InGaZnO₄ in P2/m, No. 10, Fe_Ga, Ga and Zn ordered in rows, charge +1, spin 2, about Cs symmetry, nucleus: Fe with 5 O at 1.81 to 1.98 Å, part of the defect and with the most spin
functional: HSE06 hybrid DFT
∫(ρ↑ − ρ↓) dV over the atom's Voronoi cell: 3.584 electrons
s-orbital spin population in the atom's PAW sphere: 0.015 electrons
integrated p spin density inside the atomic PAW sphere: 0.056 electrons
d-orbital spin population in the atom's PAW sphere: 3.475 electrons

gaseous tantalum pentachloride (TaCl5), Ta atom (bonded to 5 Cl), isolated molecule
functional: r2SCAN ΔSCF on r2SCAN+rVV10 geometries
remark: its lab check passed, but lacked some of these elements; its calibration, in a metal, may not carry over; less sure for a transition metal in a compound
Ta 4f7/2 binding energy (referenced to the vacuum level, calibrated to one measured line): 33.85 eV